Simulation summary

When Pt₃TeS₂Se₃ [Cm] is calculated with r2SCAN+rVV10, the ΔE_f is -0.44 eV/atom.
We ran HSE06+D3(BJ) on AlGa₃Se₄F₄ [P3m1] and found that its ΔE_f is -1.61 eV/atom.
We ran DFT (PBEsol) on Ag₂In₂SeSTe₂ [P1] and found that its ΔE_f is -0.30 eV/atom.
We ran r2SCAN+rVV10 on SrPbCu₄O₄ [I-4m2] and found that its ΔE_f is -1.14 eV/atom.
We ran DFT (r2SCAN) on Sc3MgAg2 [P4/mmm] and found that its ΔE_f is -0.20 eV/atom.
When AlGaPBi [Cc] is calculated with DFT (PBEsol), the ΔE_f is -0.16 eV/atom.
We ran rSCAN on NbSn₂ [I4/mcm] and found that its ΔE_f is -0.09 eV/atom.
When LaAlS2 [Pmn21] is calculated with AM05, the ΔE_f is -1.41 eV/atom.
When Ta8NiSi3 [P422] is calculated with DFT (r2SCAN), the ΔE_f is -0.55 eV/atom.
When ZnHfBi [P4/nmm] is calculated with DFT (r2SCAN), the ΔE_f is -0.21 eV/atom.
We ran PET-OMat-S (machine-learned potential) on TiSiC₂ [R3m] and found that its ΔE_f is -0.07 eV/atom.
When SrPtPdGa₂ [I-4m2] is calculated with hybrid DFT (HSE06) (remark: doubtful: it includes the strain energy of another functional's geometry), the ΔE_f is -0.84 eV/atom.
We ran AM05 on Ag2MgGeS2Se2 [Fmm2] and found that its ΔE_f is -0.44 eV/atom.
We ran AM05 on Sc₂NiTl [P4/mmm] and found that its ΔE_f is -0.40 eV/atom.
When zinc-blende BP [F-43m] is calculated with MS2, the ΔE_f is -0.53 eV/atom. As measured, BP (F-43m) has a formation enthalpy of -27.6 kcal/mol (cubic, 298 K).
We ran hybrid DFT (HSE06) on InAl3As4 [I-42m] (remark: doubtful: it includes the strain energy of another functional's geometry) and found that its ΔE_f is -0.57 eV/atom.
We ran DFT (LDA) on SrAgBi [I4₁md] (remark: doubtful: it includes the strain energy of another functional's geometry) and found that its ΔE_f is -0.53 eV/atom.
When BaMgTl2Cl6 [R-3] is calculated with MACE-MPA-0 (machine-learned potential), the ΔE_f is -1.82 eV/atom.
When Ac₂Lu₂Te₅S [Cm] is calculated with r2SCAN+D3(BJ)-ATM, the ΔE_f is -1.85 eV/atom.
When YCuIn [P-62m] is calculated with DFT (LDA), the ΔE_f is -0.51 eV/atom.
When ScNiC₂ [Amm2] is calculated with SevenNet-l3i5 (machine-learned potential), the ΔE_f is -0.37 eV/atom.
When NiGaSn [F-43m] is calculated with DFT (PBEsol), the ΔE_f is -0.30 eV/atom.
We ran DFT (PBEsol) on V₂Ga₃ [C2/m] and found that its ΔE_f is -0.19 eV/atom.
We ran AM05 on MoRuNi2 [I-4m2] and found that its ΔE_f is -0.04 eV/atom.